{"compound": "single Cu adatom on 1 ML pseudomorphic Cu/Ir(111)", "method": "PBEsol", "remark": "the same calculation in r2SCAN+rVV10 missed its lab check on metal adatoms; the added element's arrangement is assumed", "adsorption energy from the free atom (negative if bound) [eV]": -3.335}
{"compound": "single Rh adatom on Rh(111) with 25% of the surface-layer atoms replaced by Co", "method": "RPBE", "remark": "the same calculation in r2SCAN+rVV10 missed its lab check on metal adatoms; the added element's arrangement is assumed", "adsorption energy from the free atom (negative if bound) [eV]": -3.960}
{"compound": "single Cu adatom on Cu(111) with 25% of the surface-layer atoms replaced by W", "method": "RPBE", "remark": "the same calculation in r2SCAN+rVV10 missed its lab check on metal adatoms; the added element's arrangement is assumed", "adsorption energy from the free atom (negative if bound) [eV]": -2.530}
{"compound": "single Mo adatom on one layer of pseudomorphic Nb on Ta(110)", "method": "PBEsol", "remark": "the same calculation in r2SCAN+rVV10 missed its lab check on metal adatoms; the added element's arrangement is assumed", "adsorption energy from the free atom (negative if bound) [eV]": -5.386}